Computed values

At the r2SCAN+rVV10 level, Ti₂PdCu [P4/mmm] shows a DOS near EF (about ±0.2 eV) of 1.284 states/eV per atom and a ⟨vF⟩ of 2.542 10⁵ m/s.

According to DFT-PBEsol, MoPd₂ [I4/mmm] has a cell volume per atom of 15 A^3/atom.

At the EAM (force field) level, tetrataenite (NiFe) (+1% biaxial strain in the (110) plane) (remark: without LO-TO splitting) shows a highest-frequency Γ mode without LO–TO splitting of 483 cm-1.

At the r2SCAN+D3(BJ) level, Mg₂YSbO₆ [R-3] shows a total (electronic + ionic) dielectric constant of 11.